Computed values

| crystal | space group | theory | result |
|---|---|---|---|
| tetragonal ordered Li2Mg0.5Zn0.5Pt | No. 115 | r2SCAN meta-GGA | Im ε_inter at ħω = 3 eV 7.5; Im ε_inter at ħω = 5 eV 3.2 |
| tetragonal Ca3Hg2In | No. 123 | r2SCAN meta-GGA | Im ε_inter at ħω = 3 eV 6.4; Im ε_inter at ħω = 5 eV 5.2 |
| Sr2HoReO6 | Fm-3m | r2SCAN meta-GGA | Im ε_inter at ħω = 0.5 eV 1.1; Im ε_inter at ħω = 0.75 eV 0.25; Im ε_inter at ħω = 1 eV 0.08; Im ε_inter at ħω = 1.25 eV 0.01; Im ε_inter at ħω = 1.5 eV 0.00; Im ε_inter at ħω = 2 eV 0.00 |
| Y2Te5 | Cmcm | r2SCAN+rVV10 | Im ε_inter at ħω = 3 eV 9.0; Im ε_inter at ħω = 5 eV 10 |
| tetragonal Sr4Mg3Al | No. 123 | r2SCAN meta-GGA | Im ε_inter at ħω = 0.5 eV 66; Im ε_inter at ħω = 0.75 eV 26; Im ε_inter at ħω = 1 eV 14; Im ε_inter at ħω = 1.25 eV 14; Im ε_inter at ħω = 1.5 eV 11; Im ε_inter at ħω = 2 eV 12 |
| L12 Cu3Au | - | r2SCAN meta-GGA | Im ε_inter at ħω = 0.5 eV 100; Im ε_inter at ħω = 0.75 eV 35; Im ε_inter at ħω = 1 eV 14; Im ε_inter at ħω = 1.25 eV 5.9; Im ε_inter at ħω = 1.5 eV 3.0; Im ε_inter at ħω = 2 eV 8.3 |
| Mg3ZnGa2 | Ibam | r2SCAN meta-GGA | Im ε_inter at ħω = 0.5 eV 44; Im ε_inter at ħω = 0.75 eV 36; Im ε_inter at ħω = 1 eV 32; Im ε_inter at ħω = 1.25 eV 20; Im ε_inter at ħω = 1.5 eV 18; Im ε_inter at ħω = 2 eV 53 |
| tetragonal Sc2RuGe | No. 123 | r2SCAN meta-GGA | Im ε_inter at ħω = 3 eV 15; Im ε_inter at ħω = 5 eV 9.6 |
| tetragonal Ba5Pd2Ag | No. 140 | r2SCAN meta-GGA | Im ε_inter at ħω = 3 eV 6.8; Im ε_inter at ħω = 5 eV 2.7 |
| tetragonal Ag3SiTe4 | No. 121 | r2SCAN+rVV10 | Im ε_inter at ħω = 0.5 eV 20; Im ε_inter at ħω = 0.75 eV 10; Im ε_inter at ħω = 1 eV 4.6; Im ε_inter at ħω = 1.25 eV 3.0; Im ε_inter at ħω = 1.5 eV 1.2; Im ε_inter at ħω = 2 eV 4.2 |
| orthorhombic Zr5Sn | No. 65 | r2SCAN meta-GGA | Im ε_inter at ħω = 3 eV 16; Im ε_inter at ħω = 5 eV 8.9 |
| monoclinic AgSb2Se4 | No. 12 | r2SCAN+rVV10 | Im ε_inter at ħω = 3 eV 23; Im ε_inter at ħω = 5 eV 7.7 |
| trigonal ordered Hf0.5Zr0.5Sb0.5As0.5 | No. 164 | r2SCAN meta-GGA | Im ε_inter at ħω = 3 eV 15; Im ε_inter at ħω = 5 eV 9.2 |
| monoclinic Ba3RhCu | No. 11 | r2SCAN meta-GGA | Im ε_inter at ħω = 0.5 eV 41; Im ε_inter at ħω = 0.75 eV 26; Im ε_inter at ħω = 1 eV 21; Im ε_inter at ħω = 1.25 eV 19; Im ε_inter at ħω = 1.5 eV 16; Im ε_inter at ħω = 2 eV 15 |
| tetragonal ScNiBN | No. 129 | r2SCAN meta-GGA | Im ε_inter at ħω = 0.5 eV 18; Im ε_inter at ħω = 0.75 eV 8.7; Im ε_inter at ħω = 1 eV 6.6; Im ε_inter at ħω = 1.25 eV 11; Im ε_inter at ħω = 1.5 eV 12; Im ε_inter at ħω = 2 eV 7.1 |
| Cu2Au2Sn | P4/mbm | r2SCAN meta-GGA | Im ε_inter at ħω = 3 eV 11; Im ε_inter at ħω = 5 eV 4.9 |
| rhombohedral Sc2C | No. 166 | r2SCAN meta-GGA | Im ε_inter at ħω = 0.5 eV 16; Im ε_inter at ħω = 0.75 eV 17; Im ε_inter at ħω = 1 eV 14; Im ε_inter at ħω = 1.25 eV 12; Im ε_inter at ħω = 1.5 eV 13; Im ε_inter at ħω = 2 eV 10 |
| tetragonal Zr2PdIn | No. 123 | r2SCAN meta-GGA | Im ε_inter at ħω = 3 eV 12; Im ε_inter at ħω = 5 eV 12 |
| tetragonal HfZrCu | No. 123 | r2SCAN meta-GGA | Im ε_inter at ħω = 0.5 eV 66; Im ε_inter at ħω = 0.75 eV 48; Im ε_inter at ħω = 1 eV 38; Im ε_inter at ħω = 1.25 eV 31; Im ε_inter at ħω = 1.5 eV 29; Im ε_inter at ħω = 2 eV 20 |
| trigonal RbScAu2Sb2 | No. 164 | r2SCAN+rVV10 | Im ε_inter at ħω = 3 eV 7.7; Im ε_inter at ħω = 5 eV 8.1 |
| orthorhombic Ti3NiO | No. 63 | r2SCAN meta-GGA | Im ε_inter at ħω = 0.5 eV 56; Im ε_inter at ħω = 0.75 eV 42; Im ε_inter at ħω = 1 eV 30; Im ε_inter at ħω = 1.25 eV 34; Im ε_inter at ħω = 1.5 eV 30; Im ε_inter at ħω = 2 eV 21 |
| tetragonal Zr3S | No. 82 | r2SCAN meta-GGA | Im ε_inter at ħω = 3 eV 15; Im ε_inter at ħω = 5 eV 7.7 |
| tetragonal Y4PS3 | No. 139 | r2SCAN meta-GGA | Im ε_inter at ħω = 3 eV 1.9; Im ε_inter at ħω = 5 eV 5.3 |
| tetragonal BaMgCuAs2 | No. 119 | r2SCAN meta-GGA | Im ε_inter at ħω = 0.5 eV 22; Im ε_inter at ħω = 0.75 eV 11; Im ε_inter at ħω = 1 eV 7.7; Im ε_inter at ħω = 1.25 eV 4.0; Im ε_inter at ħω = 1.5 eV 2.8; Im ε_inter at ħω = 2 eV 5.1 |
| monoclinic CuIn2 | No. 15 | r2SCAN meta-GGA | Im ε_inter at ħω = 0.5 eV 57; Im ε_inter at ħω = 0.75 eV 26; Im ε_inter at ħω = 1 eV 25; Im ε_inter at ħω = 1.25 eV 30; Im ε_inter at ħω = 1.5 eV 31; Im ε_inter at ħω = 2 eV 27 |
| tetragonal Sr2Pd4P3 | No. 119 | r2SCAN meta-GGA | Im ε_inter at ħω = 3 eV 9.8; Im ε_inter at ħω = 5 eV 4.8 |
| orthorhombic Sc6Zn5Sn | No. 65 | r2SCAN meta-GGA | Im ε_inter at ħω = 3 eV 13; Im ε_inter at ħω = 5 eV 7.9 |
| tetragonal Ir3Ga2Al | No. 123 | r2SCAN meta-GGA | Im ε_inter at ħω = 3 eV 15; Im ε_inter at ħω = 5 eV 7.3 |
| CaAuAl | P-62m | r2SCAN meta-GGA | Im ε_inter at ħω = 3 eV 7.3; Im ε_inter at ħω = 5 eV 4.9 |
| tetragonal CaLa2Ir2 | No. 127 | r2SCAN meta-GGA | Im ε_inter at ħω = 0.5 eV 54; Im ε_inter at ħω = 0.75 eV 41; Im ε_inter at ħω = 1 eV 28; Im ε_inter at ħω = 1.25 eV 33; Im ε_inter at ħω = 1.5 eV 38; Im ε_inter at ħω = 2 eV 22 |
| trigonal La2SbS | No. 164 | r2SCAN+rVV10 | Im ε_inter at ħω = 3 eV 7.8; Im ε_inter at ħω = 5 eV 6.1 |
| orthorhombic La3Rh4Ge4 | No. 71 | r2SCAN meta-GGA | Im ε_inter at ħω = 3 eV 14; Im ε_inter at ħω = 5 eV 8.1 |